Computed values

Crystal; Case; Functional; Remark; Smallest bonded Co–Si distance [angstrom]; Largest bond length d(Co–Si) [angstrom]; Length of the Co-C bond to the adsorbed species [angstrom]
bare CoSi2(111), ending in a Si-Co-Si trilayer; "surface Co atom (bonded to 7 Si, and to C of the adsorbate; 0.5 Å below the adsorbate-free surface's top heavy atom) beside reacted HCOOH (split into OH (on Si) and CHO (on Co and Si)), coverage 0.91 per nm²"; r2SCAN+rVV10; other products may be lower; 2.27; 2.41; 1.84